Computed values

[r2SCAN] Ba2InMg4Si3 (space group P-4m2): unscreened free-carrier plasma energy ħω_p = 3.57 eV, lowest bare plasma energy over all polarisations = 0.80 eV, position of the lowest plasmon resonance = 11.61 eV, solar absorptance at zero transmittance = 52 %, daylight transmittance of a 10 nm film = 27 %, width of the hyperbolic region = 0.49 eV
[r2SCAN] GeMn2Rh (space group F-43m) (remark: elastically unstable): 11 component of the elastic stiffness tensor in Voigt notation = 127 GPa, 12 component of the elastic stiffness tensor in Voigt notation = 146 GPa, 44 component of the elastic stiffness tensor in Voigt notation = 86.7 GPa
[r2SCAN] Ni2S2Sc7 (space group Imm2): mean Bader atomic volume of scandium = 13.4 Å3, mean Bader atomic volume of nickel = 30.2 Å3, mean Bader atomic volume of sulfur = 25.6 Å3
[r2SCAN shifted to the HSE06 gap] AsHMgSr (space group P4/nmm): calculated optical absorption onset relative to E_g = 0.51 eV, direct absorption onset at α = 10 μm⁻¹ = 3.31 eV, α_direct at λ = 589 nm = 0.0093 per μm, ideal solar cell efficiency for a 0.5 μm thick absorber with direct absorption only = 11.1 %
[r2SCAN+rVV10] Ac2BiS6Tl3 (space group C2/m): electron effective mass at 2° from [10−1] = 0.15 m₀, electron effective mass at 4° from [101] = 0.46 m₀, effective mass of electrons along the crystallographic b axis = 0.62 m₀
[r2SCAN] Zr4Nb2C3Bi3 (space group C2/c): EFG tensor eigenvalue V_zz for Nb = 5.08 ×10²¹ V/m², asymmetry parameter of the electric field gradient at Nb = 0.12, Nb quadrupolar coupling constant C_Q (absolute value) = 39.3 MHz, frequency of the uppermost Nb NQR line = 6.54 MHz
[r2SCAN] H3NiZr (space group Cmcm): ε_1 at 633 nm = 3.9, imaginary part of the relative permittivity at 633 nm = 13
[r2SCAN] Na3PaO4 (space group Fmmm): bulk modulus K = 73 GPa
[r2SCAN] Co3Ge2Si (space group P1): shortest Co–Si distance = 2.30 angstrom, shortest Co–Ge distance = 2.33 angstrom
[r2SCAN+rVV10] C10H22Br2N4O2 (space group P-1): 45 component of the elastic stiffness tensor in Voigt notation = 0.6 GPa, 46 component of the elastic stiffness tensor in Voigt notation = 0.6 GPa, 56 component of the elastic stiffness tensor in Voigt notation = -0.5 GPa
[r2SCAN+U+rVV10] F4FeH12N3O6P2 (space group P21/m): number of 2p electrons per nitrogen atom in filled states = 4.2, VBM-referenced center of mass of the occupied N 2p partial DOS = -6.95 eV, number of 1s electrons per hydrogen atom in filled states = 0.4, VBM-referenced center of mass of the occupied H 1s partial DOS = -7.06 eV, number of 3d electrons per iron atom in filled states = 5.5, VBM-referenced center of mass of the occupied Fe 3d partial DOS = -5.63 eV
[r2SCAN+rVV10] AgCuIn2Se4 (space group I-4): B/G = 3.48, longitudinal elastic wave velocity (v_l) = 3.78 km/s, shear-wave speed c_s = 1.72 km/s, average speed of sound = 1.94 km/s, Debye characteristic temperature = 195 K, κ_min = 0.46 W m⁻¹ K⁻¹
[r2SCAN] NbNi6Sc (space group Pmm2): bulk modulus K = 190 GPa
[r2SCAN shifted to the HSE06 gap] Cs2Ga9Rb (space group I-4m2): calculated optical absorption onset relative to E_g = 0.23 eV, direct absorption onset at α = 10 μm⁻¹ = 0.95 eV, α_direct at λ = 589 nm = 62 per μm, ideal solar cell efficiency for a 0.5 μm thick absorber with direct absorption only = 13.8 %
[r2SCAN] pyrochlore O7Ru2Tl2, 99Ru Mössbauer spectrum: isomer shift at Ru nuclei with respect to a metallic Ru absorber = -0.15 mm/s, eQV_zz(Ru) = -0.98 mm/s, EFG tensor eigenvalue V_zz for Ru = -12.6 ×10²¹ V/m², asymmetry parameter of the electric field gradient at Ru = 0.19
[r2SCAN+rVV10] Au2InTe3 (space group Cc): EFG tensor eigenvalue V_zz for In = -3.28 ×10²¹ V/m², asymmetry parameter of the electric field gradient at In = 0.95, In quadrupolar coupling constant C_Q (absolute value) = 61.3 MHz, frequency of the uppermost In NQR line = 9.43 MHz